Relaxed structures from a DFT study of AlH2(acac) adsorbed on Al-terminated NiAl(100)

They can include metastable forms and reference structures, such as a clean host or a free molecule. Learned potentials proposed many of the starting structures, and made any amorphous part.

A slab (Al49C5H9Ni36O2), relaxed in rev-vdW-DF2 with the first 48 atoms held:
101
Lattice="10.3862 0 0 -3.9947 9.5872 0 0 0 27.5" pbc="T T F"
Al 1.997 0.4 6
Al 5.992 1.198 6
Al -0.399 1.997 6
Al 3.595 2.796 6
Al 7.59 3.595 6
Al 1.198 4.394 6
Al 5.193 5.193 6
Al -1.198 5.992 6
Al 2.796 6.791 6
Al 6.791 7.59 6
Al 0.399 8.389 6
Al 4.394 9.188 6
Ni 0 0 7.44
Ni 3.995 0.799 7.44
Ni 7.989 1.598 7.44
Ni 1.598 2.397 7.44
Ni 5.593 3.196 7.44
Ni -0.799 3.995 7.44
Ni 3.196 4.794 7.44
Ni 7.19 5.593 7.44
Ni 0.799 6.392 7.44
Ni 4.794 7.19 7.44
Ni -1.598 7.989 7.44
Ni 2.397 8.788 7.44
Al 1.997 0.4 8.881
Al 5.992 1.198 8.881
Al -0.399 1.997 8.881
Al 3.595 2.796 8.881
Al 7.59 3.595 8.881
Al 1.198 4.394 8.881
Al 5.193 5.193 8.881
Al -1.198 5.992 8.881
Al 2.796 6.791 8.881
Al 6.791 7.59 8.881
Al 0.399 8.389 8.881
Al 4.394 9.188 8.881
Ni 0 0 10.321
Ni 3.995 0.799 10.321
Ni 7.989 1.598 10.321
Ni 1.598 2.397 10.321
Ni 5.593 3.196 10.321
Ni -0.799 3.995 10.321
Ni 3.196 4.794 10.321
Ni 7.19 5.593 10.321
Ni 0.799 6.392 10.321
Ni 4.794 7.19 10.321
Ni -1.598 7.989 10.321
Ni 2.397 8.788 10.321
Al 6.002 1.222 11.742
Al 7.589 3.574 11.741
Al -1.205 5.994 11.726
Al 0.399 8.385 11.736
Al 1.984 0.402 11.788
Al -0.376 1.973 11.781
Al 3.593 2.821 11.77
Al 1.224 4.368 11.761
Al 5.167 5.205 11.769
Al 2.79 6.796 11.792
Al 6.763 7.598 11.769
Al 4.421 9.191 11.781
Ni -0.781 3.99 13.122
Ni 7.184 5.558 13.132
Ni 4.012 0.801 13.18
Ni 0.776 6.353 13.185
Ni -1.624 7.973 13.213
Ni 2.41 8.839 13.204
Ni 8.017 1.569 13.271
Ni 1.629 2.364 13.347
Ni 5.612 3.249 13.29
Ni 3.17 4.84 13.294
Ni 4.718 7.228 13.296
Ni -3.96 9.584 13.373
Al 6.002 1.244 14.542
Al -1.231 5.948 14.541
Al 0.372 8.324 14.499
Al -0.399 2.049 14.625
Al 3.628 2.812 14.574
Al 7.653 3.62 14.558
Al 1.157 4.408 14.618
Al 5.2 5.245 14.611
Al 6.796 7.509 14.576
Al 2.075 0.347 14.727
Al 4.412 9.187 14.712
Al 2.706 6.821 14.762
O 0.203 8.623 16.296
H 4.032 9.167 16.33
O 5.917 1.003 16.396
C -0.909 9.575 16.585
Al 2.08 8.683 16.743
C 4.906 1.727 17.038
C 3.621 1.275 17.073
H 6.032 3.558 17.142
H -2.21 7.965 17.239
H 2.91 1.898 17.625
C -1.803 8.913 17.629
C 5.419 2.907 17.789
H -2.652 9.567 17.884
H 4.6 3.502 18.216
H 2.283 8.544 18.315
H 6.074 2.559 18.606
H -1.238 8.69 18.551

A slab (Al49C5H9Ni36O2), relaxed in rev-vdW-DF2 with the first 48 atoms held:
101
Lattice="10.3862 0 0 -3.9947 9.5872 0 0 0 27.5" pbc="T T F"
Al 1.997 0.4 6
Al 5.992 1.198 6
Al -0.399 1.997 6
Al 3.595 2.796 6
Al 7.59 3.595 6
Al 1.198 4.394 6
Al 5.193 5.193 6
Al -1.198 5.992 6
Al 2.796 6.791 6
Al 6.791 7.59 6
Al 0.399 8.389 6
Al 4.394 9.188 6
Ni 0 0 7.44
Ni 3.995 0.799 7.44
Ni 7.989 1.598 7.44
Ni 1.598 2.397 7.44
Ni 5.593 3.196 7.44
Ni -0.799 3.995 7.44
Ni 3.196 4.794 7.44
Ni 7.19 5.593 7.44
Ni 0.799 6.392 7.44
Ni 4.794 7.19 7.44
Ni -1.598 7.989 7.44
Ni 2.397 8.788 7.44
Al 1.997 0.4 8.881
Al 5.992 1.198 8.881
Al -0.399 1.997 8.881
Al 3.595 2.796 8.881
Al 7.59 3.595 8.881
Al 1.198 4.394 8.881
Al 5.193 5.193 8.881
Al -1.198 5.992 8.881
Al 2.796 6.791 8.881
Al 6.791 7.59 8.881
Al 0.399 8.389 8.881
Al 4.394 9.188 8.881
Ni 0 0 10.321
Ni 3.995 0.799 10.321
Ni 7.989 1.598 10.321
Ni 1.598 2.397 10.321
Ni 5.593 3.196 10.321
Ni -0.799 3.995 10.321
Ni 3.196 4.794 10.321
Ni 7.19 5.593 10.321
Ni 0.799 6.392 10.321
Ni 4.794 7.19 10.321
Ni -1.598 7.989 10.321
Ni 2.397 8.788 10.321
Al -0.394 2.002 11.731
Al 4.396 9.168 11.732
Al 2.022 0.368 11.759
Al 5.961 1.233 11.754
Al 3.59 2.828 11.794
Al 7.546 3.619 11.766
Al 1.215 4.39 11.756
Al 5.191 5.195 11.816
Al -1.206 5.989 11.779
Al 2.816 6.782 11.768
Al 6.817 7.554 11.778
Al 0.395 8.399 11.753
Ni 7.975 1.588 13.095
Ni -3.975 9.568 13.106
Ni 3.989 0.81 13.243
Ni 1.598 2.319 13.239
Ni -0.873 3.979 13.208
Ni 0.812 6.402 13.19
Ni 2.397 8.887 13.233
Ni 5.526 3.243 13.347
Ni 4.844 7.197 13.272
Ni -1.572 7.92 13.342
Ni 7.265 5.596 13.395
Ni 3.208 4.829 13.554
Al -0.443 1.93 14.541
Al 1.062 4.298 14.475
Al 2.803 6.98 14.532
Al 4.457 9.255 14.547
Al 1.95 0.358 14.625
Al 6.03 1.232 14.616
Al 7.601 3.501 14.607
Al 0.417 8.423 14.559
Al 3.547 2.687 14.671
Al 5.294 5.252 14.717
Al 6.792 7.653 14.656
Al -1.088 5.943 14.755
Al 3.008 4.873 16.155
O 1.141 4.62 16.305
H 3.354 3.175 16.41
H 4.752 5.129 16.412
O 2.765 6.711 16.438
C -0.012 5.53 16.618
C 1.714 7.345 17.117
H -1.243 3.84 17.203
C 0.465 6.815 17.153
H 2.677 9.268 17.178
C -0.877 4.788 17.628
H -0.281 7.389 17.71
H -1.753 5.398 17.9
C 2.158 8.563 17.853
H 1.306 9.079 18.316
H -0.309 4.556 18.547
H 2.88 8.283 18.639

A slab (Al49C5H9Ni36O2), relaxed in rev-vdW-DF2 with the first 48 atoms held:
101
Lattice="10.3862 0 0 -3.9947 9.5872 0 0 0 27.5" pbc="T T F"
Al 1.997 0.4 6
Al 5.992 1.198 6
Al -0.399 1.997 6
Al 3.595 2.796 6
Al 7.59 3.595 6
Al 1.198 4.394 6
Al 5.193 5.193 6
Al -1.198 5.992 6
Al 2.796 6.791 6
Al 6.791 7.59 6
Al 0.399 8.389 6
Al 4.394 9.188 6
Ni 0 0 7.44
Ni 3.995 0.799 7.44
Ni 7.989 1.598 7.44
Ni 1.598 2.397 7.44
Ni 5.593 3.196 7.44
Ni -0.799 3.995 7.44
Ni 3.196 4.794 7.44
Ni 7.19 5.593 7.44
Ni 0.799 6.392 7.44
Ni 4.794 7.19 7.44
Ni -1.598 7.989 7.44
Ni 2.397 8.788 7.44
Al 1.997 0.4 8.881
Al 5.992 1.198 8.881
Al -0.399 1.997 8.881
Al 3.595 2.796 8.881
Al 7.59 3.595 8.881
Al 1.198 4.394 8.881
Al 5.193 5.193 8.881
Al -1.198 5.992 8.881
Al 2.796 6.791 8.881
Al 6.791 7.59 8.881
Al 0.399 8.389 8.881
Al 4.394 9.188 8.881
Ni 0 0 10.321
Ni 3.995 0.799 10.321
Ni 7.989 1.598 10.321
Ni 1.598 2.397 10.321
Ni 5.593 3.196 10.321
Ni -0.799 3.995 10.321
Ni 3.196 4.794 10.321
Ni 7.19 5.593 10.321
Ni 0.799 6.392 10.321
Ni 4.794 7.19 10.321
Ni -1.598 7.989 10.321
Ni 2.397 8.788 10.321
Al -0.409 2.009 11.747
Al 1.193 4.377 11.742
Al 5.198 5.199 11.748
Al 2.018 0.403 11.767
Al 5.98 1.178 11.799
Al 3.588 2.764 11.761
Al 7.58 3.59 11.77
Al -1.201 6.004 11.772
Al 2.813 6.809 11.753
Al 6.795 7.592 11.762
Al 0.413 8.406 11.789
Al 4.382 9.191 11.767
Ni 3.189 4.773 13.134
Ni 0.845 6.373 13.147
Ni 0.011 0.02 13.183
Ni 5.55 3.195 13.183
Ni -0.811 4.017 13.225
Ni 7.181 5.612 13.242
Ni 7.983 1.573 13.315
Ni 1.599 2.387 13.278
Ni 4.809 7.209 13.255
Ni -1.61 8.017 13.273
Ni 2.445 8.779 13.341
Ni 3.956 0.777 13.366
Al -0.405 2.057 14.543
Al 5.978 1.226 14.645
Al 3.584 2.835 14.625
Al 7.537 3.632 14.583
Al 1.218 4.425 14.582
Al 5.15 5.169 14.576
Al -1.154 5.989 14.621
Al 2.818 6.728 14.597
Al 6.79 7.545 14.628
Al 0.43 8.31 14.618
Al 1.934 0.395 14.677
Al 4.473 9.163 14.657
H -0.585 2.285 16.236
O 5.243 9.199 16.395
C 6.504 8.329 16.51
H -1.719 8.577 16.686
C -2.639 9.178 16.76
Al 9.215 1.153 17.341
H 5.34 6.761 17.456
C 1.438 0.59 17.741
C 6.239 7.365 17.657
H 3.599 0.631 17.77
H 7.092 6.676 17.762
H 2.796 2.213 18.02
H 7.919 1.56 18.137
C 2.739 1.132 18.232
O 0.365 1.13 18.265
H 6.101 7.888 18.621
H 2.785 1.016 19.326

A slab (Al49C5H9Ni36O2), relaxed in rev-vdW-DF2 with the first 48 atoms held:
101
Lattice="10.3862 0 0 -3.9947 9.5872 0 0 0 27.5" pbc="T T F"
Al 1.997 0.4 6
Al 5.992 1.198 6
Al -0.399 1.997 6
Al 3.595 2.796 6
Al 7.59 3.595 6
Al 1.198 4.394 6
Al 5.193 5.193 6
Al -1.198 5.992 6
Al 2.796 6.791 6
Al 6.791 7.59 6
Al 0.399 8.389 6
Al 4.394 9.188 6
Ni 0 0 7.44
Ni 3.995 0.799 7.44
Ni 7.989 1.598 7.44
Ni 1.598 2.397 7.44
Ni 5.593 3.196 7.44
Ni -0.799 3.995 7.44
Ni 3.196 4.794 7.44
Ni 7.19 5.593 7.44
Ni 0.799 6.392 7.44
Ni 4.794 7.19 7.44
Ni -1.598 7.989 7.44
Ni 2.397 8.788 7.44
Al 1.997 0.4 8.881
Al 5.992 1.198 8.881
Al -0.399 1.997 8.881
Al 3.595 2.796 8.881
Al 7.59 3.595 8.881
Al 1.198 4.394 8.881
Al 5.193 5.193 8.881
Al -1.198 5.992 8.881
Al 2.796 6.791 8.881
Al 6.791 7.59 8.881
Al 0.399 8.389 8.881
Al 4.394 9.188 8.881
Ni 0 0 10.321
Ni 3.995 0.799 10.321
Ni 7.989 1.598 10.321
Ni 1.598 2.397 10.321
Ni 5.593 3.196 10.321
Ni -0.799 3.995 10.321
Ni 3.196 4.794 10.321
Ni 7.19 5.593 10.321
Ni 0.799 6.392 10.321
Ni 4.794 7.19 10.321
Ni -1.598 7.989 10.321
Ni 2.397 8.788 10.321
Al -0.397 2.003 11.733
Al 1.209 4.384 11.725
Al 4.388 9.174 11.721
Al 2.022 0.378 11.773
Al 5.957 1.218 11.764
Al 3.596 2.785 11.793
Al 7.552 3.606 11.765
Al 5.207 5.195 11.787
Al -1.216 5.996 11.771
Al 2.825 6.793 11.765
Al 6.823 7.574 11.774
Al 0.39 8.417 11.77
Ni 0 0.004 13.119
Ni 7.976 1.584 13.139
Ni 0.813 6.418 13.079
Ni 1.597 2.346 13.246
Ni -0.853 3.993 13.176
Ni 4.854 7.187 13.249
Ni 2.367 8.821 13.225
Ni 5.538 3.243 13.324
Ni 3.217 4.805 13.329
Ni -1.518 7.943 13.334
Ni 3.973 0.744 13.374
Ni 7.233 5.591 13.354
Al 1.117 4.381 14.417
Al -0.434 1.973 14.55
Al 4.428 9.211 14.482
Al 1.923 0.365 14.631
Al 6.015 1.228 14.563
Al 7.61 3.531 14.608
Al 2.817 6.894 14.605
Al 6.817 7.644 14.61
Al 3.542 2.761 14.667
Al 5.219 5.243 14.69
Al -1.127 5.943 14.729
Al 0.452 8.316 14.776
O 1.112 4.771 16.17
H 4.793 5.169 16.333
H 3.323 3.224 16.385
Al 2.966 4.947 16.468
C 0.097 5.884 16.453
C 0.833 7.25 16.558
C 2.358 7.126 16.746
H 2.63 9.317 16.723
H 4.076 8.381 17.242
C 2.973 8.418 17.263
H 0.403 7.793 17.423
H -1.069 4.5 17.653
C -0.585 5.485 17.747
O 2.758 6.119 17.728
H -1.361 6.224 18.003
H 2.672 8.531 18.32
H 0.146 5.45 18.573

A slab (Al49C5H9Ni36O2), relaxed in rev-vdW-DF2 with the first 48 atoms held:
101
Lattice="10.3862 0 0 -3.9947 9.5872 0 0 0 27.5" pbc="T T F"
Al 1.997 0.4 6
Al 5.992 1.198 6
Al -0.399 1.997 6
Al 3.595 2.796 6
Al 7.59 3.595 6
Al 1.198 4.394 6
Al 5.193 5.193 6
Al -1.198 5.992 6
Al 2.796 6.791 6
Al 6.791 7.59 6
Al 0.399 8.389 6
Al 4.394 9.188 6
Ni 0 0 7.44
Ni 3.995 0.799 7.44
Ni 7.989 1.598 7.44
Ni 1.598 2.397 7.44
Ni 5.593 3.196 7.44
Ni -0.799 3.995 7.44
Ni 3.196 4.794 7.44
Ni 7.19 5.593 7.44
Ni 0.799 6.392 7.44
Ni 4.794 7.19 7.44
Ni -1.598 7.989 7.44
Ni 2.397 8.788 7.44
Al 1.997 0.4 8.881
Al 5.992 1.198 8.881
Al -0.399 1.997 8.881
Al 3.595 2.796 8.881
Al 7.59 3.595 8.881
Al 1.198 4.394 8.881
Al 5.193 5.193 8.881
Al -1.198 5.992 8.881
Al 2.796 6.791 8.881
Al 6.791 7.59 8.881
Al 0.399 8.389 8.881
Al 4.394 9.188 8.881
Ni 0 0 10.321
Ni 3.995 0.799 10.321
Ni 7.989 1.598 10.321
Ni 1.598 2.397 10.321
Ni 5.593 3.196 10.321
Ni -0.799 3.995 10.321
Ni 3.196 4.794 10.321
Ni 7.19 5.593 10.321
Ni 0.799 6.392 10.321
Ni 4.794 7.19 10.321
Ni -1.598 7.989 10.321
Ni 2.397 8.788 10.321
Al 1.989 0.416 11.744
Al 3.584 2.788 11.736
Al 5.196 5.204 11.745
Al 6.778 7.588 11.738
Al 6.038 1.17 11.791
Al -0.414 2.004 11.788
Al 7.613 3.553 11.775
Al 1.174 4.438 11.772
Al -1.183 5.965 11.771
Al 2.773 6.818 11.799
Al 0.441 8.399 11.771
Al 4.356 9.178 11.798
Ni 5.566 3.18 13.129
Ni 3.207 4.793 13.139
Ni -1.57 7.969 13.097
Ni 4.068 0.813 13.217
Ni 1.571 2.493 13.193
Ni 7.213 5.532 13.198
Ni 6.315 9.567 13.233
Ni -0.805 4.006 13.347
Ni 4.764 7.185 13.288
Ni 8.071 1.53 13.401
Ni 0.747 6.473 13.353
Ni 2.355 8.778 13.46
Al 2.025 0.46 14.418
Al 6.838 7.501 14.473
Al 3.582 2.813 14.579
Al 7.522 3.575 14.6
Al 1.249 4.441 14.625
Al 5.185 5.137 14.566
Al 5.987 1.267 14.652
Al -0.309 2.031 14.713
Al -1.249 5.994 14.705
Al 2.802 6.714 14.664
Al 0.246 8.457 14.727
Al 4.426 9.118 14.752
O -3.108 7.614 16.255
H -0.154 1.649 16.384
H 5.195 9.128 16.414
Al -3.428 9.47 16.45
C -1.793 6.924 16.516
C -0.722 7.945 16.869
H 0.239 7.473 17.124
H 7.563 5.242 17.427
C -0.972 9.111 17.616
O 1.833 0.072 17.749
H 4.209 1.288 17.749
C -2.04 5.975 17.682
H -1.119 5.419 17.92
C 4.134 0.302 18.243
H 1.106 9.377 18.165
H -2.359 6.525 18.585
H 3.898 0.493 19.301

A slab (Al49C5H9Ni36O2), relaxed in rev-vdW-DF2 with the first 48 atoms held:
101
Lattice="10.3862 0 0 -3.9947 9.5872 0 0 0 27.5" pbc="T T F"
Al 1.997 0.4 6
Al 5.992 1.198 6
Al -0.399 1.997 6
Al 3.595 2.796 6
Al 7.59 3.595 6
Al 1.198 4.394 6
Al 5.193 5.193 6
Al -1.198 5.992 6
Al 2.796 6.791 6
Al 6.791 7.59 6
Al 0.399 8.389 6
Al 4.394 9.188 6
Ni 0 0 7.44
Ni 3.995 0.799 7.44
Ni 7.989 1.598 7.44
Ni 1.598 2.397 7.44
Ni 5.593 3.196 7.44
Ni -0.799 3.995 7.44
Ni 3.196 4.794 7.44
Ni 7.19 5.593 7.44
Ni 0.799 6.392 7.44
Ni 4.794 7.19 7.44
Ni -1.598 7.989 7.44
Ni 2.397 8.788 7.44
Al 1.997 0.4 8.881
Al 5.992 1.198 8.881
Al -0.399 1.997 8.881
Al 3.595 2.796 8.881
Al 7.59 3.595 8.881
Al 1.198 4.394 8.881
Al 5.193 5.193 8.881
Al -1.198 5.992 8.881
Al 2.796 6.791 8.881
Al 6.791 7.59 8.881
Al 0.399 8.389 8.881
Al 4.394 9.188 8.881
Ni 0 0 10.321
Ni 3.995 0.799 10.321
Ni 7.989 1.598 10.321
Ni 1.598 2.397 10.321
Ni 5.593 3.196 10.321
Ni -0.799 3.995 10.321
Ni 3.196 4.794 10.321
Ni 7.19 5.593 10.321
Ni 0.799 6.392 10.321
Ni 4.794 7.19 10.321
Ni -1.598 7.989 10.321
Ni 2.397 8.788 10.321
Al 3.606 2.796 11.749
Al 5.218 5.17 11.738
Al 2.795 6.796 11.726
Al 1.962 0.423 11.775
Al 5.992 1.211 11.763
Al -0.391 1.992 11.795
Al 7.629 3.585 11.788
Al 1.207 4.394 11.757
Al -1.203 5.984 11.767
Al 6.785 7.593 11.752
Al 0.365 8.393 11.752
Al 4.384 9.182 11.781
Ni 3.947 0.813 13.201
Ni 3.223 4.817 13.179
Ni 0.802 6.39 13.203
Ni 4.805 7.145 13.197
Ni -1.676 8.024 13.239
Ni 2.353 8.788 13.175
Ni 7.999 1.537 13.276
Ni 1.632 2.487 13.316
Ni 5.667 3.168 13.303
Ni -0.665 3.989 13.308
Ni 7.186 5.628 13.256
Ni 6.314 9.521 13.282
Al 2.751 6.846 14.511
Al 1.958 0.442 14.592
Al 5.972 1.136 14.607
Al -0.384 1.947 14.63
Al 3.649 2.811 14.563
Al 7.693 3.599 14.569
Al 5.226 5.159 14.55
Al -1.186 6.016 14.561
Al 0.332 8.404 14.562
Al 1.288 4.48 14.728
Al 6.778 7.595 14.694
Al 4.322 9.126 14.763
O 2.71 6.503 16.309
H 6.471 7.486 16.321
O 5.061 5.36 16.404
C 2.058 5.191 16.597
Al 4.463 7.177 16.751
H 6.152 3.038 17.12
C 3.054 4.217 17.09
C 4.412 4.302 17.052
H 0.229 6.163 17.248
H 2.643 3.368 17.645
C 0.974 5.452 17.638
C 5.35 3.406 17.785
H 0.451 4.517 17.893
H 4.827 2.543 18.219
H 4.608 7.384 18.322
H 5.839 3.975 18.593
H 1.406 5.878 18.56
